First-principles data

| formula | space group | theory | result |
|---|---|---|---|
| CaMg7Ga16Si8As32 | I-42m | r2SCANh | calculated band gap with spin-orbit coupling 1.54 eV; density 4.42 g/cm³; energy above competing phases 38 meV/atom |
| Hf2GaC | P63/mmc | r2SCAN | density 11.24 g/cm³; energy above competing phases 20 meV/atom; cohesive energy 6.69 eV/atom; states at Fermi level 0.25 per eV per atom |